Within r²SCAN with half a core hole, an O atom (neighbours Ga at 1.82 Å (which has 4 O), Zn at 1.92 Å (4 O), Zn at 1.93 Å (4 O)) in a-InGaZnO (In:Ga:Zn = 1:2:1) (defect-free, quenched sample 2, rearranged to a lower-energy structure, broadened by 1 eV, energy axis aligned to the experimental ZnO peak) (remark: such values missed their lab check; a learned potential made the glass) is found to have an E_onset (O K-edge, σ = 0.25 Mb) of 532.33 eV, an intensity-weighted mean energy of the O K-edge absorption (528–548 eV) of 539.20 eV, a 1st peak energy in O K-XANES (of 4 peaks) of 534.8 eV, an absorption peak position E_peak at the O K edge (peak 2 of 4) of 537.2 eV, a hν at O K-edge XAS peak 3 of 4 of 540.6 eV and an energy position of peak 4 of 4 in the O K-edge X-ray absorption near-edge structure of 546.2 eV.
An O atom (neighbours Ga at 1.80 Å (which has 4 O), Ga at 1.89 Å (6 O), Ga at 2.14 Å (6 O)) in am-Ga2O3 (sample 4, generated by quenching, no defect introduced, smeared by 1 eV, energy axis anchored to the peak position measured for ZnO) was studied in LAK with a full core hole on r²SCAN geometries (remark: such values missed their lab check; a learned potential made the glass), where its E_onset (O K-edge, σ = 0.25 Mb) equals 532.37 eV, its intensity-weighted mean energy of the O K-edge absorption (528–548 eV) equals 538.72 eV, its 1st peak energy in O K-XANES (of 2 peaks) equals 534.6 eV and its absorption peak position E_peak at the O K edge (peak 2 of 2) equals 539.0 eV.